Mn2HfSe6 (space group C2/m), at T = 600 K
functional: r²SCAN+rVV10
median speed of the phonons responsible for heat conduction along the hardest heat-flow direction: 1.2 km/s
median lifetime of phonons carrying heat along the worst-conducting direction: 31 ps

CuC6H8O4·2H2O (space group P-1)
functional: r²SCAN+rVV10 and HSE06
frequency of the strongest IR mode: 2935 1/cm
integrated intensity of the strongest infrared absorption band: 5324 km/mol
infrared intensity sum: 15733 km/mol
frequency of the highest polar LO mode: 3231 1/cm

Ba2YInTe5 (space group Cmc2_1)
functional: r²SCAN and r²SCAN+rVV10
remark: signs depend on the cell's orientation
r13: 4.79 pm/V
r51: 4.70 pm/V
r23: -1.91 pm/V
r42: -1.88 pm/V
r33: -0.20 pm/V

Sr5CaSb4 (space group C2/m)
functional: r²SCAN+rVV10
remark: has imaginary modes; may be too low, without LO-TO splitting
ω_max: 181 1/cm

bridgmanite (MgSiO3), at T = 600 K
functional: r2SCAN
lattice thermal conductivity κ_L of an individual 100 nm crystallite along the a axis: 6.3 W/(m K)
intragrain lattice thermal conductivity along b for a grain size of 100 nm: 6.5 W/(m K)
κ_L along c in a single 100 nm grain: 6.4 W/(m K)

CoGe2 (space group Cmce)
functional: r2SCAN
per-axis rms displacement of Co atoms from equilibrium at 0 K: 0.040 angstrom
per-axis rms displacement of Ge atoms from equilibrium at 0 K: 0.039 angstrom

Sc2Ti2O7 (space group C2/m), at T = 300 K
functional: r2SCAN
a-axis lattice thermal conductivity: 7.7 W/(m K)
lattice thermal conductivity along [010]: 6.4 W/(m K)
LTC along the c-axis: 6.5 W/(m K)

Ba3GeO5 (space group P-43m), n-type carriers
functional: r²SCAN + spin-orbit coupling
S at carrier concentration 1e+18 cm⁻³ and T = 600 K: -471 μV K⁻¹
S at carrier concentration 1e+19 cm⁻³ and T = 600 K: -277 μV K⁻¹
S at carrier concentration 1e+20 cm⁻³ and T = 600 K: -108 μV K⁻¹

CaAlTaO5 (space group C2/c), electrons
functional: r²SCAN + spin-orbit coupling
S at carrier concentration 1e+18 cm⁻³ and T = 600 K: -734 μV K⁻¹
S at carrier concentration 1e+19 cm⁻³ and T = 600 K: -536 μV K⁻¹
S at carrier concentration 1e+20 cm⁻³ and T = 600 K: -340 μV K⁻¹
S at carrier concentration 1e+21 cm⁻³ and T = 600 K: -160 μV K⁻¹

Mg2MnAl3S8 (space group R-3m)
functional: r2SCAN
per-axis rms displacement of Mg atoms from equilibrium at 0 K: 0.056 angstrom
per-axis rms displacement of Mn atoms from equilibrium at 0 K: 0.045 angstrom
per-axis rms displacement of Al atoms from equilibrium at 0 K: 0.054 angstrom
per-axis rms displacement of S atoms from equilibrium at 0 K: 0.051 angstrom

Na5Hf2F13 (space group C2/m)
functional: r2SCAN
frequency of the strongest IR mode: 458 1/cm
integrated intensity of the strongest infrared absorption band: 465 km/mol
infrared intensity sum: 4107 km/mol
frequency of the highest polar LO mode: 596 1/cm

triclinic Mn4Al11
functional: r2SCAN
remark: without LO-TO splitting
maximum zone-center phonon frequency (no LO-TO splitting): 431 1/cm

YAlSi (space group Cmcm)
functional: r²SCAN + spin-orbit coupling
remark: The undoped crystal's own electrons and holes change the coefficient by 10 μV/K or more up to 10²¹ per cm³ at 300 K, up to 10²¹ at 600 K and up to 10²¹ at 900 K, and the second set's often at heavier doping and lower temperature too. Those values hang on the overlap, and on giving electrons and holes the same relaxation time. r2SCAN can close a real gap
Seebeck coefficient at zero doping and 300 K with 1/τ(E) ∝ DOS(E): 5 μV K⁻¹
Seebeck coefficient at zero doping and 600 K with 1/τ(E) ∝ DOS(E): 3 μV K⁻¹
Seebeck coefficient at zero doping and 900 K with 1/τ(E) ∝ DOS(E): -1 μV K⁻¹

SrYCuS3 (space group Pnma), at 300 K
functional: r2SCAN
lattice thermal conductivity κ_L of an individual 100 nm crystallite along the a axis: 1.4 W/(m K)
intragrain lattice thermal conductivity along b for a grain size of 100 nm: 3.1 W/(m K)
κ_L along c in a single 100 nm grain: 1.1 W/(m K)

Ca3SnH2 (space group Cmcm), electrons
functional: HSE06 + spin-orbit coupling
S at carrier concentration 1e+18 cm⁻³ and T = 900 K: -237 μV K⁻¹
S at carrier concentration 1e+19 cm⁻³ and T = 900 K: -287 μV K⁻¹
S at carrier concentration 1e+20 cm⁻³ and T = 900 K: -136 μV K⁻¹

CdZnTeSe (space group I212121)
functional: r²SCAN + spin-orbit coupling
remark: The undoped crystal's own electrons and holes change the coefficient by 10 μV/K or more up to 10¹⁸ per cm³ at 900 K, and the second set's often at heavier doping and lower temperature too. Those values hang on the gap, and on giving electrons and holes the same relaxation time. r2SCAN usually makes a gap too narrow. HSE06 gives these bands a gap of 1.41 eV
intrinsic carrier concentration at 600 K: 6.7e+14 cm^-3
intrinsic carrier concentration at 900 K: 3.7e+16 cm^-3